- α-quartz SiO2(10-10) with 7.6 vicinal silanols per nm², after adsorbing 6.1 HF per nm², 1.31 nm² cell: r2SCAN+rVV10 modification-induced vacuum level shift, measured against the potential deep inside the slab 0.20 eV